compound, symmetry, method, remark, result
(001)-oriented Si2O3Se surface, #46, r²SCAN+rVV10, -, surface formation energy 1.1 J/m2
CdAu2Cs2P2, #12, r²SCANh, -, formation energy per atom -0.5 eV atom⁻¹
PdZrSb, #62, DFT-r2SCAN, with spin-orbit coupling, formation energy with respect to competing phases 31 meV/atom
Mg2Ni4SnSb, P4/mmm, DFT-r2SCAN, -, net magnetic moment μ 0.0 μB/atom